Computed values

crystal  case  theory  lower bound on the transition state's imaginary frequency [cm-1]
hydroxylated α-cristobalite SiO$_{2}$(101) with 4.9 single silanols per nm²  reaction O-H* + SiMe3(OMe) + H2O → O-SiMe3* + MeOH + H2O (first ligand exchange), 1.63 nm² cell  r2SCAN+rVV10  84